Crystal & Space group & Theory & Remark & E$_{f}$ [eV atom⁻¹] \\
\hline
ZrAuZn$_{2}$ & Fm$\bar{3}$m & TM & doubtful: it includes the strain energy of another functional's geometry & -0.31 \\
Sr$_{6}$Co$_{2}$C$_{6}$P$_{5}$N & Pm & r2SCAN+rVV10 & - & -0.38 \\
PbSnO$_{3}$ (lead metastannate) & R3c & DFT (PBEsol) & - & -1.50 \\
La$_{5}$CoAu$_{2}$ & Pbam & vdW-DF-cx & doubtful: it includes the strain energy of another functional's geometry & -0.41 \\
Pd$_{3}$NiSe$_{8}$ & C2/m & r2SCAN-L & doubtful: it includes the strain energy of another functional's geometry & -0.28 \\
YPt2In & P21/m & WC & doubtful: it includes the strain energy of another functional's geometry & -0.92 \\
CaBi$_{2}$O$_{4}$ & Fdd2 & HSE06 hybrid DFT & doubtful: it includes the strain energy of another functional's geometry & -1.54 \\
Sc3ZnGa3Ge2 & P-62m & BEEF-vdW & doubtful: it includes the strain energy of another functional's geometry & -0.49 \\
Hg$_{4}$S$_{3}$Se & Pmn2$_{1}$ & r2SCAN meta-GGA & doubtful & -0.20 \\
Mn2NbGe & Ama2 & r2SCAN meta-GGA & doubtful: a missing or small moment may come from starting with too little spin, or none & 0.09 \\
Pb$_{4}$SnSe$_{4}$Te & R$\bar{3}$m & AM05 & doubtful: it includes the strain energy of another functional's geometry & -0.54 \\
KCuS & Pnma & r2SCAN+D3(BJ)-ATM & - & -0.88 \\
Bi$_{3}$S$_{4}$ & R$\bar{3}$m & r2SCAN+D3(BJ) & - & -0.38 \\
LaRuSi2 & P21/m & PET-MAD-S 1.6 (machine-learned potential) & - & -0.89 \\
Sr$_{2}$TaN$_{3}$ & C2/c & SCAN & doubtful: it includes the strain energy of another functional's geometry & -1.39 \\
HfPd$_{5}$In$_{4}$ & P4/mmm & BEEF-vdW & doubtful: it includes the strain energy of another functional's geometry & -0.51 \\